First-principles data

| crystal | symmetry | system | method | mean atomic volume [Å³/atom] |
|---|---|---|---|---|
| Zn2STe | P3m1 | -0.75% equibiaxial strain in (11-20) | Stillinger-Weber (force field) | 24.1 |